Computed values

Within DFT (LDA), a (001)-oriented CsTlF2 surface (C2/m) (10.8 Å slab) is found to have an electron affinity of 2.00 eV.